DFT results

Within RS-DDH, Ag2In2SSe3 (C2, No. 5) is found to have a computed max. energy gap near EF of 1.014 eV and a computed HOMO-LUMO gap of 1.014 eV.

Y replacing Zr (Y_{Zr}) (site 1 of 3) in Zr3SSe5 (P3m1, No. 156) (site fraction 1/12) was studied in r2SCAN+rVV10 (remark: doubtful), where its substitutional energy equals 0.04 eV.

Within r2SCAN, Hf replacing La (Hf_{La}) in perovskite lanthanum lutetium oxide (site fraction 1/8) is found to have a substitutional energy of 3.25 eV.

When undoped SiO2 (amorphous, fused silica) is measured, the band gap is 8.9 eV. Vanadium replacing Si (site 2 of 4) in SiO2 (silicon dioxide) (P1, No. 1) (site fraction 1/16) was studied in r2SCANh, where its computed max. energy gap near EF equals 2.548 eV, its computed HOMO-LUMO gap equals 2.251 eV, its total magnetic moment per cell equals 1 μ_B and its max. atomic spin moment ms equals 0.793 μ_B.

P replacing S (P_{S}) (5-fold site) in MnSbS2Cl (Pnma, No. 62) (site fraction 1/16) was studied in PBEsol (remark: not the ground state), where its total magnetic moment per cell equals 39 μ_B and its max. atomic spin moment ms equals 4.260 μ_B.

A neutral H interstitial in Ba2ScPbO6 (Fm-3m) (40-atom cell) was studied in vdW-DF2 (remark: doubtful: the average over energy may be far from the value at the Fermi level itself, and can even change the other way), where its density of states within about 0.4 eV of the Fermi energy equals 0.749 states/eV per atom.

Co substituting for Ti in Ti2AlC MAX phase (P63/mmc) (1 in 16) was studied in r2SCAN, where its density of states within about 0.4 eV of the Fermi energy equals 0.477 states/eV per atom.

A neutral Zn vacancy (site 2 of 3) in Ba2Au3Zn4Al (P-4m2) (40-atom cell) was studied in r2SCAN+SOC, where its density of states within about 0.4 eV of the Fermi energy equals 0.461 states/eV per atom.

Within PBEsol+DMFT, LaTiPO (P4/nmm, No. 129) is found to have a largest lasting magnetic moment of any d shell in the paramagnetic regime of 0.219 μ_B and an instantaneous d-shell moment (maximum over sites) of 1.617 μ_B.

In replacing Bi (In_{Bi}) in intermetallic Y6CuBi2 (P31m, No. 157) (site fraction 1/6) was studied in LDA (remark: doubtful: a missing or small moment may come from starting with too little spin, or none), where its density of states within about 0.4 eV of the Fermi energy equals 1.425 states/eV per atom, its total magnetic moment per cell equals 0.001 μ_B and its max. atomic spin moment ms equals 0.000 μ_B.

A neutral Hf interstitial (Hf_{i}) in MgY2HfO6 (magnesium yttrium hafnium oxide) (R3, No. 146) (vs. pure elements, 40 atoms/cell) was studied in HSE06 (remark: doubtful: it includes the strain energy of another functional's geometry), where its defect formation enthalpy ΔHf equals 6.72 eV.

Within optPBE-vdW, intermetallic SrZnGa2(001) surface (Cmcm, No. 63) (film 6.7 angstroms in thickness) is found to have a work function Φ of 2.80 eV.

Within HSE06, the (100) surface of Cs2GeCl4Br2 (I4/mmm) (11.1 Å film) is found to have an E_vac − E_VBM of 7.44 eV.

Ir2CoZn (R3m) was studied in MACE-MPA-0 (machine-learned potential), where its elastic stiffness coefficient c44 equals 81.41 GPa, its Poisson's ratio (Hill) equals 0.316, its longitudinal wave speed cL in a polycrystal equals 5.027 km/s, its polycrystalline shear wave velocity equals 2.607 km/s and its Debye temperature from elastic wave velocities equals 363.3 K.

The (010) surface of Mg2ZrO4 (C2/m) (8.3 Å film) was studied in r2SCAN, where its electron affinity equals 2.29 eV.

A (100) slab of Sc2Te3 (scandium(III) telluride) (Fddd, No. 70) (film 4.1 angstroms in thickness) was studied in HSEsol, where its computed E_gap equals 1.56 eV.

intermetallic Co10NiPtAl4 (Imm2, No. 44) was studied in EAM (force field), where its incompressibility equals 149 GPa.

Li replacing Ga (Li_{Ga}) (14-fold site) in intermetallic ScCoGa3 (Pm-3m, No. 221) (site fraction 1/18) was studied in r2SCAN, where its length of lattice vector a equals 6.065 Å, its average distance from the dopant site to its 14 nearest neighbors equals 3.010 Å and its volume change per atom equals -0.421 %.

Within r2SCAN, intermetallic TiPdNiSn(110) surface (F-43m, No. 216) (film 6.6 angstroms in thickness) is found to have a work function Φ of 4.48 eV.

Within MGGAC, a nanosheet of CdAt2 (R-3m, No. 166) (4-layer slab) is found to have an effective mass of electrons of 0.39 m0.

A neutral In vacancy (V_{In}) (4-fold site) in In3Ga3S8 (indium gallium sulfide) (Imm2, No. 44) (vs. pure elements, 28 atoms/cell) was studied in PBEsol, where its defect formation enthalpy ΔHf equals -0.30 eV.

Ca2Ag3AuGe2S4Se4 (P2, No. 3) was studied in PET-MAD-S 1.6 (machine-learned potential) (remark: doubtful: it relaxed to a cell whose proportions differ from the given one's by over 8%), where its atomic volume equals 24.0 Å³/atom.

Ta substituting for Ni in BaNiO3 (P63mc) (1 in 6) was studied in PBEsol, where its length of lattice vector a equals 5.642 Å, its length of lattice vector c equals 4.848 Å, its average distance from the dopant site to its 6 nearest neighbors equals 1.992 Å and its volume change per atom equals 3.150 %.

P replacing S (P_{S}) (site 1 of 3) in a sheet of Zr2S3Se (site fraction 1/18) was studied in HSE06 (remark: doubtful: it includes the strain energy of another functional's geometry), where its substitutional energy equals 3.02 eV.